Computed values

When Sn$_{3}$STe$_{2}$ in P$\bar{3}$m1, #164 is calculated with DFT-r2SCAN (remark: doubtful: it includes the strain energy of another functional's geometry), the enthalpy of formation is -0.29 eV atom⁻¹.